At the LDA level, ordered PbS₀.₇₅Se₀.₂₅ [P2₁/m] (remark: doubtful: the gap is so narrow that the bands may be inverted) shows a hole mass (harmonic mean over directions) of 0.112 m_e.
According to r2SCAN, ZnTi₆Te₂ [P6̄2m] has a density of states within about 0.4 eV of the Fermi level of 0.783 states/eV per atom.
At the PBEsol level, a neutral nitrogen interstitial defect in Nb₅B₂As [Fmmm] (simulation box of 32 atoms) shows a density of states within about 0.4 eV of the Fermi level of 0.340 states/eV per atom.
According to PBEsol, PtCaGe(001) surface [P2₁/c] (13.9 Å thick film) has a density of states within about 0.2 eV of the Fermi level of 0.537 states/eV per atom.
At the HSE06 level, W₃Zr₃N₄(100) surface [C2] (15.7 Å thick film) shows a work function of 3.19 eV.
According to TM, cadmium at the manganese position in MnCsF₄ [P4/n] (1 of 4 replaced) has a computed widest gap near the Fermi level of 1.054 eV and a computed gap between filled and empty levels of 1.054 eV.
According to LDA, Mn substituting for Ti in TiCr2 [Fd-3m] (1 in 8) (remark: doubtful) has a substitution energy of 1.32 eV.
According to HSE06, CuRbO₂(100) surface [Cmcm] (7.3 Å thick film) has an ionization energy of 4.84 eV.
According to v2-sregTM, tin at the silicon position (site 1 of 3) in Ni₂PtSi₃ [R3m] (1 of 12 replaced) has a density of states within about 0.4 eV of the Fermi level of 0.403 states/eV per atom.
At the SevenNet-0 (machine-learned potential) level, K5NaP2 [P3m1] (remark: doubtful: the cell is unstable against strain in DFT) shows a shear modulus (Hill average) of 4.19 GPa, a Young's modulus (Hill average) of 11.57 GPa, a Poisson's ratio (Hill average) of 0.380, a longitudinal speed of sound in a polycrystal of 3.562 km/s, a transverse speed of sound in a polycrystal of 1.568 km/s and an elastic Debye temperature of 162.4 K.
According to HSE06, sodium at the calcium position (5-fold site) in Au₂Ca₄Ge [R3̄m] (6.25% Na doping) has a density of states within about 0.4 eV of the Fermi level of 0.295 states/eV per atom.
According to LDA, CuNiLa₂Ge₂(112̄0) surface [P6̄m2] (8.3 Å thick film) has a work function of 3.83 eV.